the reaction SiI2OC(CH3)(CHC(CH3)(O))* → acac* + SiI2* on Si-terminated PtSi(011) (axes b < a < c), acac: acetylacetonate; rev-vdW-DF2 (remark: a much lower path may exist); d_TS(O-Si), breaking bond 2.00 Å; modulus of the imaginary harmonic frequency of the transition structure on a rigid slab 24 cm⁻¹; net Bader charge on the adsorbate in the activated complex -1.01 e; ZPE difference between transition state and initial state -0.07 eV
amorphous multicomponent oxide with In, Ga and Zn cations in a mole ratio of 5:1:3, O atom (bonded to 2 In, 1 Ga and 1 Zn; 3.95 Å from the defect) at interstitial H (charge -1; as H on metal; nearest metals In at 1.9 Å, In at 1.9 Å, In at 2.5 Å, In at 2.8 Å and Zn at 3.3 Å); r2SCAN meta-GGA (remark: such values missed their lab check; a learned potential made the glass; usually not the lowest form at this charge); ¹⁷O QCC (C_Q) -2.73 MHz; electric field gradient asymmetry parameter 0.64
clean (100)-oriented TiN surface, WCl5 adsorbed on a full inhibitor layer of acetic acid (bound by AcOH → C2H3O2* + ½ H2; 5.6 per nm²), 1.78 nm² surface unit cell, gas-phase pressure of 10 Pa; transition-state theory on r2SCAN+rVV10 (remark: not checked against measurements; each molecule is taken to wait as the bound ion; the adsorbed precursor is ionized, so this holds only at about one per cell; with estimated vibrations); log10 θ_mol,eq (fractional, non-reactive) at 400 °C -3.3
intermediate in the aqueous cleavage of the Si-N bond of Si(NHSiH3)2F-NHSiH3 (a cluster model of silicon nitride) by H3PO4 with H3O⁺, 3 further explicit waters, etchant at 1 mol/L, its parts already together, associative path; at this point: adduct; ωB97M-V/SMD//B3LYP-D4; WBI(Si–N_leaving) 0.52; intrinsic atomic orbital (IAO) charge on the Si center 1.79 e; IAO partial charge of the leaving nitrogen atom -0.94 e; Si-O Wiberg bond order (new bond) 0.44
initially bare Si0.5Ge0.5(100), with buckled dimers (p(2×2)), after adsorbing 8.2 F per nm², surface area of 1.23 nm² per cell; RPBE//r2SCAN+rVV10 (remark: a rebuilt layer, which a real surface needn't reach; one random arrangement of the alloy; r2SCAN+rVV10 missed its lab check on level shifts); modification-induced vacuum level shift, measured against the potential deep inside the slab 0.88 eV
a fault with a vector of about [0 -0.15 0.33], which began as the W-rich antiphase boundary on (0 0 1) with displacement vector 1/3[0 0 1] in C11b WSi2; r2SCAN meta-GGA (remark: it slid to another displacement vector as it relaxed); excess volume per area (against the perfect crystal with as many atoms) 0.34 Å; shortest Si–Si interatomic distance 2.59 Å; smallest distance between an silicon atom and any tungsten atom 2.57 Å; shortest W–W interatomic distance 2.97 Å
Ga2O3 in the amorphous state, O atom (bonded to 2 Ga; to 4 Ga without the defect; 1.98 Å from the defect) at an O vacancy (charge +2; the missing O was bonded to 4 Ga; nearest metals Ga at 1.9 Å, Ga at 2.1 Å, Ga at 2.4 Å, Ga at 2.6 Å and Ga at 3.1 Å); r2SCAN meta-GGA (remark: not checked against measurements; a learned potential made the glass; without the cell's charged background, about 0.2 eV higher per unit of positive charge; with the core hole its sign may differ); initial-state contribution to the O 1s binding energy shift from the average over O atoms in the defect-free film -0.04 eV; ΔE_B(O 1s, initial state) with respect to the same site in the defect-free cell 0.37 eV
the gas-phase reaction GeCl4(OMe2) → GeCl4 + Me2O; CCSD(T)//PBE0-D3(BJ) (remark: not checked against measurements; a ligand is only loosely held); reaction enthalpy for bond cleavage at 298 K 14.6 kJ mol⁻¹
rhodium (Fm-3m), substitutional sulfur impurity; PBEsol + defect scattering theory; dρ_0/dc (c → 0) 4.28 μΩ cm per at.%
InGaZnO4 in a low-density amorphous state at 5.24 g/cm³, Ga atom (neighbours O at 1.84, 1.86, 1.87 and 1.89 Å; nearest metal Ga at 3.07 Å; 6.39 Å from the defect) at an O vacancy holding one H (charge 0; as H on metal; the missing O was bonded to 1 In and 2 Zn; nearest metals Zn at 1.9 Å, In at 2.4 Å, Zn at 2.9 Å, Ga at 3.1 Å and Ga at 3.4 Å); HSE06 on r2SCAN geometries (remark: not checked against measurements; a learned potential made the glass; the structure isn't a minimum in HSE06; this method's Ga and In couplings were 30 to 70% too small in two measured radicals; the isotropic part lacks core polarization; this form is never the stable one in HSE06); a_iso for ⁶⁹Ga 32.2 MHz; ⁶⁹Ga principal hyperfine coupling (smallest in magnitude) 30.6 MHz; ⁶⁹Ga hyperfine principal value (intermediate in magnitude) 31.1 MHz; largest-magnitude ⁶⁹Ga A-tensor principal component 34.8 MHz
conversion of H2O and GeHF(SiH3)2 to H2 and GeF(OH)(SiH3)2 in an aqueous medium, undissociated solutes at 1 mol L⁻¹ in pure water, no explicit solvent molecules; PBE0-D3(BJ)/SMD//B3LYP-D4 (remark: checked against only a few measurements); free-energy change ΔG from reactants to products at 25 °C -8.6 kJ mol⁻¹
interstitial B atom at the Σ11 (113)[1-10] symmetric tilt boundary of fluorite-structured CoSi2, 0.94 nm² per solute atom; GGA-PBEsol (remark: not checked against measurements; the fracture surfaces are metastable); effect of solute on work of separation, per solute atom, Rice-Wang (positive = cohesion-enhancing, negative = embrittling), ground-state solute site on either fracture surface -0.36 eV
N + Si system (two neutral atoms in free space), energies in the center-of-mass system, collision at zero impact parameter, lowest state found; scalar-relativistic ωB97M-V (remark: not checked against measurements); classical turning point at 1 eV 1.219 Å; classical turning point at 3 eV 1.179 Å; classical turning point at 10 eV 1.085 Å; classical turning point at 30 eV 0.938 Å; classical turning point at 100 eV 0.699 Å; classical turning point at 300 eV 0.4825 Å
silicon carbide (F-43m), fully relaxed (111)[-1-12] shear deformation; r2SCAN meta-GGA; true shear stress at a shear strain of 21% 42.2 GPa; true shear stress at a shear strain of 24.5% 48.5 GPa; true shear stress at a shear strain of 28% 52.9 GPa; true shear stress at a shear strain of 30.4% 54.5 GPa; true shear stress at a shear strain of 31.5% 54.3 GPa; true shear stress at a shear strain of 32.4% 53.4 GPa
Mg2Ru5B4 (Pbam), r2SCAN-optimized geometry with lattice parameters c < a < b; r2SCAN with spin–orbit coupling; ballistic conductance per unit area across the (001) plane 0.556 ×10¹⁵ S/m²; ballistic conductance per unit area across the (100) plane 0.254 ×10¹⁵ S/m²; ballistic conductance per unit area across the (010) plane 0.381 ×10¹⁵ S/m²; ballistic conductance per unit area across the (110) plane 0.327 ×10¹⁵ S/m²; ballistic conductance per unit area across the (101) plane 0.535 ×10¹⁵ S/m²; ballistic conductance per unit area across the (011) plane 0.542 ×10¹⁵ S/m²
slab model of the orthorhombic Pbcn Hf0.5Zr0.5O2 (111) surface (free-standing, 5 cation layers), indices in the a, b, c = 4.9, 5.7, 5.2 Å setting, Hf/Zr alternating plane by plane, after adsorption of 4 H2O per side per 48 Å² cell; one-shot HSE06 on r2SCAN+rVV10 orbitals and geometries (remark: not checked against measurements); energy measured from the monoclinic (P21/c) bulk and a reservoir of free H2O at 0 K 11.8 meV per cation; relative energy of the parent bulk polymorph, referenced to bulk monoclinic P21/c 82.2 meV per cation
HCO(ads) → CH(ads) + O(ads) on Si-terminated TaSi2(10-12); RPBE//rev-vdW-DF2 (remark: not checked against measurements; the surface itself rearranges); ΔE of reaction with adsorbates at infinite separation -1.83 eV
amorphous multicomponent oxide with In, Ga and Zn cations in a mole ratio of 10:1:1, In atom (bonded to 5 O; 2.85 Å from the defect) at interstitial H (charge -1; as a hydroxyl; nearest metals In at 2.5 Å, In at 2.8 Å, In at 2.8 Å, Ga at 2.8 Å and Zn at 2.9 Å); LAK on r2SCAN geometries (remark: such values missed their lab check, which had only other elements; a learned potential made the glass; it may ionize in a larger cell; metals trap two of the electrons, and in HSE06 such forms are almost never as stable as charge +1; includes a lasting rearrangement of the glass); ¹¹⁵In NQCC (C_Q) 254 MHz
silicon (100) surface, initially bare with p(2×2) buckled dimers, with 5.1 × 10¹⁴ F atoms/cm² adsorbed, surface area of 1.18 nm² per cell; RPBE//r2SCAN+rVV10 (remark: r2SCAN+rVV10 missed its lab check on level shifts); modification-induced vacuum level shift, measured against the potential deep inside the slab 0.89 eV
CCl4 adsorption complex on clean Cu(111), coverage 1.14 per nm², reacted: split into CCl2 (on Cu) and 2 × Cl (on Cu), 2 C-Cl bonds opened; rev-vdW-DF2 (remark: the same calculation in r2SCAN+rVV10 missed its lab check; other products may be lower); adsorption energy of the reacted state relative to the gas-phase molecule (negative if exothermic) -1.22 eV
rutile GeO2 (P42/mnm), F migration by the vacancy mechanism, path: the lowest for long-range travel, on O's site, paired with a vacancy of O, charge +1; r2SCAN meta-GGA (remark: a rival form or path lies close; a loosely converged saddle; not checked against measurements); E_m(ΔV/V_0 = -1.5%, hydrostatic strain) 3.800 eV; E_m(ΔV/V_0 = +1.5%, hydrostatic strain) 3.127 eV; E_m at -2% biaxial (001) in-plane strain 4.238 eV; E_m at +2% biaxial (001) in-plane strain 2.716 eV; E_m under [100] uniaxial stress at -1% strain 3.559 eV; E_m under [100] uniaxial stress at +1% strain 3.355 eV
adatom of O on free-standing monolayer WS2 (2H) under 2% biaxial compression; r2SCAN+rVV10 (remark: such values missed their lab check); trap level E_t − E_v (−1/0) 2.36 eV; trap depth E_c − E_t (−1/0) -0.25 eV; absolute (0/-1) transition level (vacuum level = 0) -3.51 eV
a-SiCN:H with 39 at.% H (modeled as Si36N22C28H54), one HCl molecule, energetically preferred site in one glass model, centered 2.69 Å from the nearest atom of the unperturbed network, closest approach H–H at 1.48 Å; r2SCAN on r2SCAN+rVV10 geometries (remark: not checked against measurements; the glass is a bond-switching model; for the intact gas, which may also react with the glass); binding energy of the dissolved species in the host (free gas as zero, negative if bound) -0.23 eV
NH2NH(a) → NH2(a) + NH(a) on the molybdenum (111) surface; optB88-vdW//rev-vdW-DF2 (remark: not checked against measurements); ΔE of reaction with adsorbates at infinite separation -1.98 eV